zinc-blende SnSi, temperature: 600, bands: hse06, carriers: electrons, doping: 19; phonons at Γ and the response to a field (r2SCAN); static permittivity, as AMSET was given it 15.0; polar phonon's effective energy 44 meV
Ag2MgGeTe4 in I-42m, no. 121, temperature: 600, bands: hse06, carriers: electrons, doping: 19; phonons at Γ and the response to a field (r2SCAN); static permittivity, as AMSET was given it 12.4; polar phonon's effective energy 22 meV
Ga4SnSb2Te in I-42m, no. 121; phonons at Γ and the response to a field (r2SCAN+rVV10); static permittivity, as AMSET was given it 17.4; polar phonon's effective energy 22 meV
AgBSe2 in Pna21, temperature: 900, bands: hse06, carriers: electrons, doping: 19; phonons at Γ and the response to a field (r2SCAN); static permittivity, as AMSET was given it 10.0; polar phonon's effective energy 27 meV
copper antimony ditelluride in C2/m, no. 12; phonons at Γ and the response to a field (r2SCAN+rVV10); static permittivity, as AMSET was given it 82.2; polar phonon's effective energy 16 meV
AgHg2AlTe4 in Pc, no. 7, temperature: 300, bands: hse06, carriers: electrons, doping: 19; phonons at Γ and the response to a field (r2SCAN+rVV10); static permittivity, as AMSET was given it 15.2; polar phonon's effective energy 11 meV
Sn3As3P in I2_13, no. 199, temperature: 900, bands: hse06, carriers: holes, doping: 19; phonons at Γ and the response to a field (r2SCAN+rVV10); static permittivity, as AMSET was given it 16.8; polar phonon's effective energy 27 meV
AcAs in Fm-3m, no. 225, temperature: 600, bands: hse06, carriers: electrons, doping: 19; phonons at Γ and the response to a field (r2SCAN+rVV10); static permittivity, as AMSET was given it 39.7; polar phonon's effective energy 22 meV
Pd3TeO6 in C2/m, temperature: 900, bands: hse06, carriers: electrons, doping: 19; phonons at Γ and the response to a field (r2SCAN); static permittivity, as AMSET was given it 12.0; polar phonon's effective energy 45 meV
K4ZnBi2 in R-3m, no. 166, temperature: 600, bands: hse06, carriers: holes, doping: 19; phonons at Γ and the response to a field (r2SCAN+rVV10); static permittivity, as AMSET was given it 8.2; polar phonon's effective energy 14 meV
NaInSb2 in P-42_1m, no. 113, temperature: 600, bands: hse06, carriers: electrons, doping: 19; phonons at Γ and the response to a field (r2SCAN+rVV10); static permittivity, as AMSET was given it 17.8; polar phonon's effective energy 15 meV
molybdic anhydride in I23, no. 197, temperature: 900, bands: hse06, carriers: electrons, doping: 19; phonons at Γ and the response to a field (r2SCAN); static permittivity, as AMSET was given it 14.5; polar phonon's effective energy 85 meV
InGa4AlN6 in Pmm2, no. 25, temperature: 300, bands: hse06, carriers: holes, doping: 19; phonons at Γ and the response to a field (r2SCAN); static permittivity, as AMSET was given it 10.1; polar phonon's effective energy 86 meV
wurtzite beryllium telluride, temperature: 900, bands: hse06, carriers: electrons, doping: 19; phonons at Γ and the response to a field (r2SCAN); static permittivity, as AMSET was given it 8.0; polar phonon's effective energy 61 meV
BiRhSe in P2_13, no. 198, temperature: 600, bands: hse06, carriers: electrons, doping: 19; phonons at Γ and the response to a field (r2SCAN+rVV10); static permittivity, as AMSET was given it 34.6; polar phonon's effective energy 20 meV
MgSb2I2 in P-3m1, no. 164, temperature: 600, bands: hse06, carriers: holes, doping: 19; phonons at Γ and the response to a field (r2SCAN+rVV10); static permittivity, as AMSET was given it 8.7; polar phonon's effective energy 26 meV
Rb4HgGa12Sb6P4 in I-43m, no. 217, temperature: 900, bands: hse06, carriers: electrons, doping: 19; phonons at Γ and the response to a field (r2SCAN); static permittivity, as AMSET was given it 17.3; polar phonon's effective energy 19 meV
SrCuScTe3 in Cmcm, no. 63, temperature: 600, bands: hse06, carriers: electrons, doping: 19; phonons at Γ and the response to a field (r2SCAN+rVV10); static permittivity, as AMSET was given it 20.0; polar phonon's effective energy 22 meV
In4Al4SnSiTe8 in P-4, no. 81, temperature: 600, bands: hse06, carriers: electrons, doping: 19; phonons at Γ and the response to a field (r2SCAN+rVV10); static permittivity, as AMSET was given it 12.0; polar phonon's effective energy 22 meV
GaAlSb2 in I-42d, no. 122, temperature: 300, bands: hse06, carriers: electrons, doping: 19; phonons at Γ and the response to a field (r2SCAN+rVV10); static permittivity, as AMSET was given it 13.4; polar phonon's effective energy 31 meV
Ag3TaTe4 in P-43m, no. 215, temperature: 900, bands: hse06, carriers: electrons, doping: 19; phonons at Γ and the response to a field (r2SCAN+rVV10); static permittivity, as AMSET was given it 7.2; polar phonon's effective energy 13 meV
Mg3Cd5Se16 in P1, no. 1, temperature: 600, bands: hse06, carriers: holes, doping: 19; phonons at Γ and the response to a field (r2SCAN+rVV10); static permittivity, as AMSET was given it 13.1; polar phonon's effective energy 21 meV
Cu2AgSnP7 in P-1, no. 2; phonons at Γ and the response to a field (r2SCAN); static permittivity, as AMSET was given it 17.1; polar phonon's effective energy 15 meV
alpha-tin(II) oxide, temperature: 900, bands: hse06, carriers: electrons, doping: 19; phonons at Γ and the response to a field (r2SCAN); static permittivity, as AMSET was given it 17.8; polar phonon's effective energy 58 meV
Cu2HfTe3 in C2/m, no. 12, temperature: 600, bands: hse06, carriers: holes, doping: 19; phonons at Γ and the response to a field (r2SCAN+rVV10); static permittivity, as AMSET was given it 18.5; polar phonon's effective energy 18 meV
WRe2Te4 in P-1, no. 2, temperature: 600, bands: hse06, carriers: electrons, doping: 19; phonons at Γ and the response to a field (r2SCAN+rVV10); static permittivity, as AMSET was given it 15.9; polar phonon's effective energy 20 meV
rhombohedral GeSe in R3m, temperature: 600, bands: hse06, carriers: holes, doping: 19; phonons at Γ and the response to a field (r2SCAN+rVV10); static permittivity, as AMSET was given it 59.1; polar phonon's effective energy 23 meV
GaGe2SbTe6 in P1, no. 1; phonons at Γ and the response to a field (r2SCAN+rVV10); static permittivity, as AMSET was given it 19.2; polar phonon's effective energy 15 meV
SrZrN2 in R-3m, no. 166, temperature: 300, bands: hse06, carriers: electrons, doping: 19; phonons at Γ and the response to a field (r2SCAN); static permittivity, as AMSET was given it 178.0; polar phonon's effective energy 65 meV
BaSnGeSbAs in P4_2, no. 77, temperature: 300, bands: hse06, carriers: electrons, doping: 19; phonons at Γ and the response to a field (r2SCAN); static permittivity, as AMSET was given it 23.7; polar phonon's effective energy 12 meV
Bi2Ta3Te5 in I-43m, no. 217, temperature: 600, bands: hse06, carriers: holes, doping: 19; phonons at Γ and the response to a field (r2SCAN+rVV10); static permittivity, as AMSET was given it 24.8; polar phonon's effective energy 16 meV
tellurantimony (diantimony tritelluride); phonons at Γ and the response to a field (r2SCAN+D4); static permittivity, as AMSET was given it 152.1; polar phonon's effective energy 17 meV